Sr2CoGe [R3m] | MACE-MPA-0 (machine-learned potential) | polycrystalline shear modulus in the Voigt-Reuss-Hill approximation 11.80 GPa | aggregate Young's modulus Y (VRH) 31.25 GPa | elastic tensor component C<sub>11</sub> 61.23 GPa | elastic tensor component C<sub>12</sub> 27.03 GPa | elastic tensor component C<sub>13</sub> 14.39 GPa | elastic tensor component C<sub>33</sub> 41.62 GPa
monoclinic Sr<sub>2</sub>RhZn [P2<sub>1</sub>/m] | SevenNet-l3i5 (machine-learned potential) | polycrystalline shear modulus in the Voigt-Reuss-Hill approximation 12.94 GPa | aggregate Young's modulus Y (VRH) 33.47 GPa | energy relative to the R3m phase 128.3 meV/atom | Poisson's ratio from the Hill-averaged bulk and shear moduli 0.293 | aggregate compressional wave velocity V<sub>P</sub> 2.997 km/s | transverse elastic wave velocity in the polycrystal 1.621 km/s
tetragonal ScNi<sub>2</sub>Ga<sub>7</sub> [I4/mmm] | SevenNet-0 (machine-learned potential) | polycrystalline shear modulus in the Voigt-Reuss-Hill approximation 19.43 GPa | aggregate Young's modulus Y (VRH) 53.92 GPa | elastic tensor component C<sub>11</sub> 117.4 GPa | elastic tensor component C<sub>12</sub> 55.34 GPa | elastic tensor component C<sub>13</sub> 66.71 GPa | elastic tensor component C<sub>33</sub> 106.1 GPa
trigonal MgBi<sub>2</sub>O<sub>6</sub> [P-31m] | r2SCAN meta-GGA | polycrystalline shear modulus in the Voigt-Reuss-Hill approximation 51.81 GPa | aggregate Young's modulus Y (VRH) 134.3 GPa | elastic tensor component C<sub>11</sub> 227.8 GPa | elastic tensor component C<sub>12</sub> 119.5 GPa | elastic tensor component C<sub>13</sub> 63.37 GPa
Mo2Ru7Co [P3m1] | PET-OMat-S (machine-learned potential) | polycrystalline shear modulus in the Voigt-Reuss-Hill approximation 128.9 GPa | aggregate Young's modulus Y (VRH) 332.1 GPa | elastic tensor component C<sub>11</sub> 433.9 GPa | elastic tensor component C<sub>12</sub> 184.8 GPa | elastic tensor component C<sub>13</sub> 159.5 GPa | elastic tensor component C<sub>33</sub> 478.1 GPa
Nb5Ir4Pd [P4/mmm] | MACE-MPA-0 (machine-learned potential) | polycrystalline shear modulus in the Voigt-Reuss-Hill approximation 98.91 GPa | aggregate Young's modulus Y (VRH) 260.8 GPa | elastic tensor component C<sub>11</sub> 401.7 GPa | elastic tensor component C<sub>12</sub> 149.4 GPa | elastic tensor component C<sub>13</sub> 162.1 GPa | elastic tensor component C<sub>33</sub> 400.0 GPa
tetragonal Nb<sub>4</sub>CrOsB<sub>4</sub> [P4/m] | MACE-MPA-0 (machine-learned potential) | polycrystalline shear modulus in the Voigt-Reuss-Hill approximation 164.8 GPa | aggregate Young's modulus Y (VRH) 420.8 GPa | elastic tensor component C<sub>11</sub> 513.9 GPa | elastic tensor component C<sub>12</sub> 196.2 GPa | elastic tensor component C<sub>13</sub> 233.8 GPa | elastic tensor component C<sub>33</sub> 473.1 GPa
tetragonal TiCo<sub>3</sub>Al<sub>2</sub> [P4/mmm] | MACE-MPA-0 (machine-learned potential) | polycrystalline shear modulus in the Voigt-Reuss-Hill approximation 87.44 GPa | aggregate Young's modulus Y (VRH) 224.5 GPa | elastic tensor component C<sub>11</sub> 236.9 GPa | elastic tensor component C<sub>12</sub> 143.3 GPa | elastic tensor component C<sub>13</sub> 129.2 GPa | elastic tensor component C<sub>33</sub> 282.3 GPa